crystal  system  functional  remark  result
interstitial H near the amorphous SiO2/β-Ga2O3(-201) interface  5.2 Å into the β-Ga2O3 from interface 2, bonded to 1 O at charge +1, bonded to 2 Ga at charge -1, Fermi level at the VBM of β-Ga2O3, against H2 molecules  hybrid DFT (HSE06)  one site in one model; the H stays a proton, with its electrons on the stack's own atoms; not checked against measurements  formation energy of the 0 charge state 1.88 eV
SiH3SiHSiH3 adsorbed on Si-terminated MnP-type RhSi(011) (axes b < a < c) precovered with 4.4 PF3 per nm²  1.58 nm² cell  optB88-vdW//rev-vdW-DF2  the same calculation in rev-vdW-DF2 missed its lab check on clean surfaces; an adsorbed state may be short-lived  formation energy w.r.t. SiH4(g) + H2(g) 0.09 eV
near-interface C interstitial in the nitrided SiO2/4H-SiC(11-20) stack  2.3 Å into the 4H-SiC from interface 2, bonded to 1 C + 1 N + 1 Si at charge +2, bonded to 4 Si at charge -1, Fermi level at the VBM of 4H-SiC, against graphite  DFT (r2SCAN)  one site in one model; the defect moves or rebonds away from this site; not checked against measurements  formation energy of the +1 charge state 3.50 eV; formation energy of the 0 charge state 4.30 eV
interstitial H in the near-interface region of the SiO2/GaN(1-100) system  5.3 Å into the GaN from interface 1, bonded to 1 N at charge +1, bonded to 3 Ga at charge -1, Fermi level at the VBM of GaN, against H2 molecules  DFT (r2SCAN)  one site in one model; not checked against measurements  formation energy of the 0 charge state 2.89 eV; formation energy of the -1 charge state 4.27 eV
CH3CH2O on Mo(110) precovered with 1.7 ethylbenzene molecules per nm²  1.75 nm² cell, PhEt: ethylbenzene  RPBE//rev-vdW-DF2  the same calculation in rev-vdW-DF2 missed its lab check on clean surfaces; the search may have missed a lower arrangement of the layer  formation energy (gas-phase references: CH4, H2O, H2) 1.32 eV
SiH3SiH2 adsorbed on Si-terminated NiSi2(111) precovered with 8.7 Cl per nm²  1.15 nm² cell  r2SCAN+rVV10//rev-vdW-DF2  the same calculation in rev-vdW-DF2 missed its lab check on clean surfaces; the surface itself rearranges; the layer rearranges into a higher form than its reference, and a lower one may exist  formation energy w.r.t. SiH4(g) + H2(g) 0.67 eV; change in adsorbate binding energy from the clean surface (positive = weakened, negative = strengthened) 1.47 eV
interstitial O in amorphous Ga-Zn oxide (Ga:Zn = 2:1)  mean over sites, Fermi level at the conduction band minimum, against ½O2  HISS  a learned potential made the glass; not checked against measurements, and a related check on crystals missed  energy required to form the defect in charge state 0 1.06 eV; energy required to form the defect in charge state -2 -2.98 eV
TaCp adsorbed on Si-terminated TaSi2(10-12) precovered with 11.8 Si per nm²  cell cross-section 1.53 nm^2  optB88-vdW//rev-vdW-DF2  the same calculation in rev-vdW-DF2 missed its lab check on clean surfaces  formation energy referenced to solid Ta and gas-phase CH4 and H2 3.17 eV; change in adsorbate binding energy from the clean surface (positive = weakened, negative = strengthened) -0.47 eV
SiClOCH(CH3)2/Ti5Si3(0001) with mixed Si/Ti termination  -  r2SCAN+rVV10//rev-vdW-DF2  the same calculation in rev-vdW-DF2 missed its lab check; run without spin, with rev-vdW-DF2's change with spin added; the program warned about an electronic state  formation energy with respect to gaseous CH4, H2O, SiH4, HCl and H2 -1.69 eV
C on Hf's site near the interface of amorphous HfO2 on amorphous SiO2  0.1 Å into the amorphous SiO2 from interface 2, at a site bonded to 7 O, Fermi level at the VBM of amorphous HfO2, against graphite and hcp Hf  hybrid DFT (HSE06)  one site in one model; includes a wider rearrangement of the stack; not converged with the cell's size; a hybrid's energy for a metal is a doubtful reference; not checked against measurements  formation energy of the 0 charge state 7.75 eV; formation energy of the -1 charge state 12.42 eV; formation energy of the -2 charge state 15.21 eV; formation energy of the -3 charge state 20.51 eV; formation energy of the -4 charge state 24.72 eV
Al vacancy near the interface of a SiO2 layer on the polar faces of Al0.25Ga0.75N  3.1 Å into the Al0.25Ga0.75N from interface 1, the metal face, (0001), of Al0.25Ga0.75N against SiO2, at a site bonded to 4 N, Fermi level at the VBM of Al0.25Ga0.75N, against fcc Al  hybrid DFT (HSE06)  one site in one model; the defect moves or rebonds away from this site; a hybrid's energy for a metal is a doubtful reference; not checked against measurements  formation energy of the +2 charge state 7.64 eV
Al(CH3O) at Al-terminated ZrAl3(110) (D0₂₃ phase)  -  rev-vdW-DF2  this method missed its lab check  formation energy w.r.t. Al(s) + CH4(g) + H2O(g) + H2(g) -0.16 eV
near-interfacial N_i defect in a SiO2/Si3N4 stack  1.7 Å into the amorphous SiO2 from interface 1, bonded to 3 Si at charge +1, bonded to 2 Si at charge -3, Fermi level at the VBM of amorphous Si3N4, against N2 molecules  DFT (r2SCAN)  one site in one model; includes a wider rearrangement of the stack; the defect moves or rebonds away from this site; not converged with the cell's size; its depth differs with its charge; not checked against measurements  formation energy of the -2 charge state 5.98 eV; formation energy of the -3 charge state 6.47 eV
CHCCH_ads on rhodium (100)  -  rev-vdW-DF2  this method missed its lab check  formation energy w.r.t. CH4(g) + H2(g) 2.81 eV
interstitial H in the near-interface region of the Si3N4/GaN(1-100) system  3.4 Å into the amorphous Si3N4 from interface 2, bonded to 1 N at charge +1, bonded to 1 Si at charge -1, Fermi level at the VBM of GaN, against H2 molecules  DFT (r2SCAN)  one site in one model; the H stays a proton, with its electrons on the stack's own atoms; not checked against measurements  formation energy of the 0 charge state 2.31 eV
C_i near the a-HfO2/a-In3GaZn2O8 interface  0.9 Å into the amorphous In3GaZn2O8 from interface 2, bonded to 3 O at charge +4, bonded to 1 In + 2 O at charge +2, Fermi level at the VBM of amorphous In3GaZn2O8, against graphite  DFT (r2SCAN)  one site in one model; includes a wider rearrangement of the stack; not converged with the cell's size; not checked against measurements  formation energy of the +3 charge state -1.19 eV